## Ge1 Mn1 Se4 (P2/m), no spin
rev-vdW-DF2 results
density of states within about 0.4 eV of the Fermi level: 0.937 states/eV per atom
energy relative to the ferromagnetic start: 626.8 meV per Mn atom

## Lu3 Pt1 Rh2 (P4/mmm)
WC results
volume: 18.6 Å³/atom